bare α-Al2O3(0001), surface Al atom (bonded to 5 O; 1.7 Å below the adsorbate-free surface's top heavy atom) beside the adsorbed product of the step WF5* → WF4* + F* (earlier: WF6 dissociates at its bond to F), coverage 0.73 per nm² by PBEsol ΔSCF on r2SCAN+rVV10 geometries (remark: its lab check passed, but had no case like this; its calibration, in a metal, may not carry over; the product may have lower forms) -> BE(Al 2p3/2) relative to E_vac of the surface prior to adsorption (single-line experimental calibration) 79.31 eV